DFT results

Compound, Space group, System, Method, Remark, Ionization energy [eV]
Cs2CaF4, "I4/mmm, #139", (001) surface plane, r²SCAN+rVV10, -, 6.37
CdSb2O6, P-31m, (0001) surface, DFT (r2SCAN), -, 7.30
TlSbP2S6, "P21, #4", (10-1) surface plane, r²SCAN+rVV10, -, 6.18
Ga2VO4, "Imma, #74", (011) surface plane, r²SCAN+U+rVV10, -, 4.78
Sr2BeO3, "C2/c, #15", (001) surface plane, r²SCAN+rVV10, -, 3.23
SrGaSiH, P3m1, (11-20) surface, DFT (r2SCAN), -, 3.91
Bi2ZnO4, "P4/ncc, #130", (100) surface plane, DFT (r2SCAN), -, 6.37
Cu3VTe2Se2, Cmm2, (110) surface, DFT (r2SCAN), -, 4.43
HgCd3Te4, "I-42m, #121", (102) surface plane, DFT (r2SCAN), -, 5.40
NiTiTeO6, "P42nm, #102", (110) surface plane, DFT (r2SCAN), -, 7.09
Ca4Al6O13, I-43m, (110) surface, DFT (r2SCAN), -, 4.80
Ca3Ni4V(SO4)8, "C2/m, #12", (42-3) surface plane, r²SCAN+U, -, 5.75
BaSnO2, P21/c, (010) surface, DFT (r2SCAN), -, 3.56
TaSbO4, "Pnna, #52", (010) surface plane, DFT (r2SCAN), -, 5.62
AgVN2, "I-42d, #122", (101) surface plane, DFT (r2SCAN), -, 5.42
Sc6NpO12, "R-3, #148", (0001) surface plane, DFT (r2SCAN), -, 6.06
Cd4Te3Se, "I-42m, #121", (102) surface plane, r²SCAN+rVV10, -, 5.61
MgCd2Se3, "Cmc21, #36", (100) surface plane, DFT (r2SCAN), -, 6.35
RbCa2Ta3O10, P4/mmm, (001) surface, DFT (r2SCAN), -, 4.89
Ba3Sn2, "P43212, #96", (102) surface plane, DFT (r2SCAN), -, 2.11
Ho6NpO12, "R-3, #148", (0001) surface plane, DFT (r2SCAN), 4f levels left out, 5.64
BaV3O8, "P21/m, #11", (001) surface plane, r²SCAN+U+rVV10, -, 4.54
AgIn3As2S2, "P-4m2, #115", (001) surface plane, r²SCAN+rVV10, -, 5.92
Cu3NbTe2Se2, "Cmm2, #35", (110) surface plane, r²SCAN+rVV10, -, 4.63